Q: What does DFT-r2SCAN give for neutral lithium at an interstitial site (Li<sub>i</sub>) in orthorhombic TiPtSi (Pnma) (24-atom simulation cell, with respect to the elemental phases)?
A: The energy of formation is 3.19 eV.

Task: estimate the r²SCAN+SOC result for a substitutional gallium impurity at the silicon site (Ga<sub>Si</sub>) in tetragonal SrRhGeSi<sub>2</sub> (I4mm) (1 out of 10) (remark: doubtful: it includes the strain energy of another functional's geometry).
Answer: ΔE<sub>sub</sub> 0.05 eV

Task: estimate the AM05 result for a substitutional indium impurity at the silicon site (In<sub>Si</sub>) (site 4 of 7) in trigonal GeSi<sub>7</sub>C<sub>7</sub>Sn (P3m1) (1 out of 21).
Answer: near-Fermi-level density of states (DOS, window half-width ≈ 0.4 eV) 0.081 states/eV per atom

Task: estimate the LMBJ result for triclinic ordered Al<sub>1.75</sub>Ga<sub>0.25</sub>NP (P1) (remark: doubtful).
Answer: hole effective mass m<sub>h</sub>* harmonically averaged over directions 0.535 m_e

Task: estimate the r²SCAN+SOC result for tetragonal Zr<sub>2</sub>MoAu (P4/mmm) (remark: doubtful: it includes the strain energy of another functional's geometry).
Answer: heat of formation -0.39 eV atom⁻¹

Q: What does DFT-HSE06 give for a (11-20)-oriented surface of rhombohedral LiLuTe<sub>2</sub> (R-3m) (d<sub>slab</sub> = 18.9 Å)?
A: The computed E<sub>g</sub> is 1.78 eV.

Task: estimate the DFT (LDA) result for a (010)-oriented surface of orthorhombic CaAuInGa (Cmc2<sub>1</sub>) (d<sub>slab</sub> = 5.3 Å).
Answer: work function φ 2.97 eV

Task: estimate the r²SCAN+D3(BJ)-ATM result for K2HgTe2 (C2/m) (remark: doubtful: it relaxed to a cell whose proportions differ from the given one's by over 8%).
Answer: hole effective mass m<sub>h</sub>* harmonically averaged over directions 1.647 m_e

Task: estimate the PET-MAD-S 1.6+D3(BJ) (machine-learned potential) result for a substitutional bromine impurity at the sulfur site (Br<sub>S</sub>) in stannite-type Cu<sub>2</sub>HgGeS<sub>4</sub> (1 out of 16).
Answer: ΔE<sub>sub</sub> 0.62 eV

Task: estimate the DFT-r2SCAN result for a (110)-oriented surface of tetragonal CdSe (P4<sub>2</sub>/mnm) (d<sub>slab</sub> = 7.9 Å).
Answer: ionisation energy 6.27 eV
Experimentally, CdSe (phase not stated) has an ionisation energy of 6.62 eV (single crystal, (110) face, 1x1 surface).

Task: estimate the DFT-PBEsol result for the neutral oxygen vacancy (V<sub>O</sub>) (next to 1 Ni and 2 Te) in orthorhombic NiTeO<sub>4</sub> (Imma) (periodic cell with 24 atoms) (remark: not the ground state).
Answer: computed electronic gap between occupied and empty levels 0.157 eV

Q: What does r²SCAN+D3(BJ) give for a two-dimensional (2D) nanosheet of monoclinic Sb<sub>3</sub>Se<sub>4</sub> (C2/m) (1 layer thick) (remark: doubtful: the cells may differ in a second way, such as a distortion that only some of them made, so their differences needn't come from the stated change)?
A: The ⟨d<sub>NN</sub>⟩ is 2.748 Å.

Task: estimate the OFR2 result for a neutral Pt vacancy in TiPtAl (P63/mmc) (36-atom cell, from the pure elements) (remark: doubtful: it includes the strain energy of another functional's geometry).
Answer: energy of formation 3.17 eV

Q: What does DFT-PBEsol give for the (110) surface of Zr2TiCu (P4/mmm) (4.3 Å film)?
A: The work function φ is 3.91 eV.

Task: estimate the DD-RSH-CAM+SOC result for monoclinic Sr<sub>2</sub>Ag<sub>2</sub>ZrS<sub>5</sub> (C2/m).
Answer: computed largest spacing between adjacent energy levels near the Fermi level 1.470 eV and computed electronic gap between occupied and empty levels 1.470 eV

Task: estimate the BEEF-vdW result for neutral antisite zirconium on the bismuth sublattice (Zr<sub>Bi</sub>) in trigonal Zr<sub>6</sub>FeBi<sub>2</sub> (P31m) (27-atom simulation cell, with respect to the elemental phases) (remark: doubtful: it includes the strain energy of another functional's geometry).
Answer: energy of formation 1.66 eV